Computed values

crystal & space group & system & functional & remark & result \\
\hline
monoclinic zirconium dioxide & - & complex of substitutional Si on the Zr site and substitutional Y on the Zr site, charge 0, spin 1/2, about C1 symmetry, nucleus: O with 3 Zr at 2.12 to 2.27 Å and 1 O at 2.18 Å, with the most spin & PBEsol on HSE06 geometries & a lower, rearranged state exists & isotropic ¹⁷O hyperfine coupling a -21.2 MHz; axial ¹⁷O hyperfine coupling b (A∥ = a + 2b) -79.0 MHz; quadrupole coupling eQVzz/h of ¹⁷O -7.61 MHz; net spin on the atom (in its Voronoi cell) 0.514 electrons \\
ordered Hf0.5Zr0.5O2 & Pc & complex of substitutional W on the Hf site and a Hf-site vacancy, polar orthorhombic phase, Hf and Zr in alternate (001) planes, charge -3, spin 1/2, about C1 symmetry, nucleus: O with 1 W at 1.82 Å and 1 Zr at 2.13 Å, 1.82 Å from the atom with the most spin & r2SCAN on HSE06 geometries & in a test radical the isotropic part was over 25% off the all-electron value & isotropic ¹⁷O hyperfine coupling a -4.94 MHz; axial ¹⁷O hyperfine coupling b (A∥ = a + 2b) -12.1 MHz \\
alpha-aluminum oxide & R-3c & complex of substitutional Ca on the Al site and substitutional N on the O site, charge +1, spin 1/2, about C1 symmetry, nucleus: O with 3 Al at 1.85 to 2.13 Å, 2.18 Å from the atom with the most spin & HSE06 hybrid DFT & this charge is never the stable one & isotropic ¹⁷O hyperfine coupling a -97.3 MHz; axial ¹⁷O hyperfine coupling b (A∥ = a + 2b) -42.3 MHz; quadrupole coupling eQVzz/h of ¹⁷O 3.57 MHz; field-gradient asymmetry η 0.73; net spin on the atom (in its Voronoi cell) 0.251 electrons; net s spin on the atom (in its PAW sphere) 0.013 electrons \\
polar orthorhombic hafnia & Pca2_1 & complex of substitutional Sc on the Hf site and substitutional Ta on the Hf site, charge +1, spin 1/2, about C1 symmetry, nucleus: O with 1 Sc at 2.15 Å and 2 Hf at 2.24 Å, with the most spin & HSE06 hybrid DFT & the electron may be partly the host's own & isotropic ¹⁷O hyperfine coupling a -47.6 MHz; axial ¹⁷O hyperfine coupling b (A∥ = a + 2b) -122 MHz; quadrupole coupling eQVzz/h of ¹⁷O -13.8 MHz; field-gradient asymmetry η 0.06; net spin on the atom (in its Voronoi cell) 0.816 electrons; net s spin on the atom (in its PAW sphere) 0.012 electrons \\